Computed values

SnMgAs2 (R3m), (11-20) face, 4.3 Å film; PET-OMat-S (machine-learned potential); surface formation energy: 0.4 J m⁻²
NbTiSi4 (Pmma), (100) face, 5.4 Å film; DFT (LDA) (remark: doubtful: it includes the strain energy of another functional's geometry); surface formation energy: 2.0 J m⁻²